Calculated properties

Q: What does HSE06 hybrid DFT give for the vacancy-carbon pair (V_Si–C_Si) in silicon-I (in the energetically most favorable arrangement on its migration route) (remark: a rival form or path lies close; the same calculation in r2SCAN missed its lab check)?
A: The lowest principal value of the elastic dipole (positive if it expands the crystal) (charge 0) is -33.1 eV, the middle principal value of the elastic dipole (positive if it expands the crystal) (charge 0) is -16.7 eV and the highest principal value of the elastic dipole (positive if it expands the crystal) (charge 0) is -4.6 eV.

Task: estimate the r2SCAN meta-GGA result for Ir on Al's site in wurtzite AlN (P63mc) (in its lowest form at each charge) (remark: not checked against measurements).
Answer: lowest principal value of the elastic dipole (positive if it expands the crystal) (charge +1, Fermi level at the valence band top) 2.6 eV, middle principal value of the elastic dipole (positive if it expands the crystal) (charge +1, Fermi level at the valence band top) 6.5 eV and highest principal value of the elastic dipole (positive if it expands the crystal) (charge +1, Fermi level at the valence band top) 9.1 eV

Task: estimate the HSE06 hybrid DFT result for the oxygen-arsenic pair (O_C–As_C) in cubic diamond (carbon) (most stable geometry for each charge state).
Answer: lowest principal value of the elastic dipole (positive if it expands the crystal) (charge +1, Fermi level at the valence band top) 8.3 eV, middle principal value of the elastic dipole (positive if it expands the crystal) (charge +1, Fermi level at the valence band top) 33.8 eV and highest principal value of the elastic dipole (positive if it expands the crystal) (charge +1, Fermi level at the valence band top) 65.3 eV

Q: What does r2SCAN meta-GGA give for interstitial H in 4H-SiC (P63mc) (in the lowest form on its migration path) (remark: a rival form or path lies close; not checked against measurements)?
A: The lowest principal value of the elastic dipole (positive if it expands the crystal) (charge -1, Fermi level at the valence band top) is 2.0 eV, the middle principal value of the elastic dipole (positive if it expands the crystal) (charge -1, Fermi level at the valence band top) is 2.0 eV and the highest principal value of the elastic dipole (positive if it expands the crystal) (charge -1, Fermi level at the valence band top) is 6.9 eV.

Q: What does HSE06 hybrid DFT give for a rhodium dopant on a hafnium site (Rh_Hf) in monoclinic hafnium oxide (most stable geometry for each charge state) (remark: not checked against measurements)?
A: The lowest principal value of the elastic dipole (positive if it expands the crystal) (charge -1, Fermi level at the valence band top) is -8.2 eV, the middle principal value of the elastic dipole (positive if it expands the crystal) (charge -1, Fermi level at the valence band top) is -1.2 eV and the highest principal value of the elastic dipole (positive if it expands the crystal) (charge -1, Fermi level at the valence band top) is 4.9 eV.

Q: What does r2SCAN meta-GGA give for Si on Al's site next to interstitial O in α-Al2O3 (R-3c) (in its lowest form at each charge) (remark: not checked against measurements)?
A: The lowest principal value of the elastic dipole (positive if it expands the crystal) (charge +1, Fermi level at the valence band top) is 4.9 eV, the middle principal value of the elastic dipole (positive if it expands the crystal) (charge +1, Fermi level at the valence band top) is 10.9 eV and the highest principal value of the elastic dipole (positive if it expands the crystal) (charge +1, Fermi level at the valence band top) is 22.0 eV.

Q: What does r2SCAN meta-GGA give for the vacancy-fluorine pair (V_O–F_O) in monoclinic zirconia (P2_1/c) (most stable geometry for each charge state) (remark: not checked against measurements)?
A: The lowest principal value of the elastic dipole (positive if it expands the crystal) (charge +1, Fermi level at the valence band top) is -4.3 eV, the middle principal value of the elastic dipole (positive if it expands the crystal) (charge +1, Fermi level at the valence band top) is 0.2 eV and the highest principal value of the elastic dipole (positive if it expands the crystal) (charge +1, Fermi level at the valence band top) is 2.5 eV.

Q: What does r2SCAN meta-GGA give for the nitrogen-hydrogen pair (N_i–H_i) in alpha-gallium nitride (most stable geometry for each charge state) (remark: not checked against measurements)?
A: The lowest principal value of the elastic dipole (positive if it expands the crystal) (charge +1, Fermi level at the valence band top) is 13.7 eV, the middle principal value of the elastic dipole (positive if it expands the crystal) (charge +1, Fermi level at the valence band top) is 14.4 eV and the highest principal value of the elastic dipole (positive if it expands the crystal) (charge +1, Fermi level at the valence band top) is 25.0 eV.